First-principles data

At the rev-vdW-DF2 level, (CH3)3SiN(CH3)2 adsorbed on bare Pt(111) (coverage 0.94 × 10¹⁴ cm⁻², molecular state) shows a shortest bond from adsorbate N to surface Pt of 2.29 Å.